Task: estimate the r²SCAN result for Ta2VC (space group P6_3/mmc).
Answer: mean atomic volume 14 Å^3/atom

Task: estimate the revTPSS result for SrCaNBr (space group R-3m).
Answer: mean atomic volume 23 Å^3/atom

Task: estimate the HSEsol result for TaMnRh2 (space group P4/mmm) (remark: doubtful: it relaxed to a cell whose proportions differ from the given one's by over 8%).
Answer: mean atomic volume 14 Å^3/atom

Q: What does GGA-PBEsol give for Ga2AlN3 (space group P3m1)?
A: The mean atomic volume is 11 Å^3/atom.

Q: What does MACE-MPA-0 (machine-learned potential) give for Cd3STe2 (space group C2)?
A: The mean atomic volume is 29 Å^3/atom.

Q: What does PET-OMat-S (machine-learned potential) give for ZnZr2N (space group R-3m)?
A: The mean atomic volume is 16 Å^3/atom.

Task: estimate the HSE result for TaMnIrAl (space group F-43m) (under uniaxial strain of +0.75% in the [111] direction).
Answer: mean atomic volume 14 Å^3/atom

Task: estimate the r²SCAN result for CsKRb2Mg4As4 (space group I4mm).
Answer: mean atomic volume 29 Å^3/atom

Task: estimate the PET-OMat-S (machine-learned potential) result for IrCu2Al3 (space group Cmmm).
Answer: mean atomic volume 13 Å^3/atom

Task: estimate the GGA-PBEsol result for IrPdCuAl (space group F-43m) (under uniaxial strain of -1% in the [110] direction).
Answer: mean atomic volume 13 Å^3/atom

Task: estimate the MACE-MPA-0 (machine-learned potential) result for Sc3TiAu4 (space group P4/mmm).
Answer: mean atomic volume 19 Å^3/atom

Task: estimate the GGA-PBEsol result for TiGe (space group Pnma).
Answer: mean atomic volume 16 Å^3/atom

Q: What does LDA give for L12 Ni3Ge (under uniaxial strain of +0.8% in the [111] direction)?
A: The mean atomic volume is 11 Å^3/atom.

Q: What does PET-OMat-S (machine-learned potential) give for CuSbTe (space group Pmn21)?
A: The mean atomic volume is 24 Å^3/atom.

Task: estimate the Stillinger-Weber (force field) result for Cd2Zn3S2Se3 (space group Imm2).
Answer: mean atomic volume 23 Å^3/atom

Q: What does r²SCAN give for CdMgO2 (space group P63/mmc)?
A: The mean atomic volume is 16 Å^3/atom.

Q: What does HSE give for La6Cu3Ni (space group Amm2) (-0.5% uniaxial strain along [010])?
A: The mean atomic volume is 27 Å^3/atom.

Q: What does PET-OMat-S (machine-learned potential) give for ordered PbSe0.5Te0.5 (space group P4/nmm) (+0.8% biaxial strain parallel to (001))?
A: The mean atomic volume is 33 Å^3/atom.

Q: What does r²SCAN give for HgPb2I4 (space group C2/m)?
A: The mean atomic volume is 51 Å^3/atom.

Task: estimate the LAK result for CaAlLaGa (space group F-43m).
Answer: mean atomic volume 27 Å^3/atom

Q: What does r²SCAN give for MgCd2SbClI2 (space group Pm)?
A: The mean atomic volume is 38 Å^3/atom.

Q: What does LDA give for AlAsSiSe (space group P3m1) (+2% uniaxial strain along [11-20])?
A: The mean atomic volume is 23 Å^3/atom.

Task: estimate the GGA-PBEsol result for Cd5S3Se2 (space group I-4m2) (+2% uniaxial strain along [001]).
Answer: mean atomic volume 26 Å^3/atom

Q: What does HSE give for BaZn2Sn (space group R-3m)?
A: The mean atomic volume is 28 Å^3/atom.